Computed values

Calculations on CsAgO2 (C2/c, No. 15) with HSEsol+SOC (remark: without LO-TO splitting) yield a highest optical phonon frequency at Γ of 630 1/cm.